Task: estimate the DFT-HSE06 result for an As vacancy near the interface of Al2O3 on As-terminated In0.5Ga0.5As(001) (6.8 Å into the In0.5Ga0.5As from interface 1, the upper As-terminated (001) face of In0.5Ga0.5As against Al2O3, at a site bonded to 2 Ga + 2 In) (remark: one site in one model; one charge is only metastable; the defect moves or rebonds away from this site; includes a wider rearrangement of the stack; not converged with the cell's size; this method missed its lab check).
Answer: ε(-2/-3) − E_VBM, In0.5Ga0.5As 0.73 eV, E_CBM(In0.5Ga0.5As) − ε(-2/-3) -0.21 eV, (-2/-3) charge transition level above the a-Al2O3 VBM 4.79 eV and E_CBM(a-Al2O3) − ε(-2/-3) 0.65 eV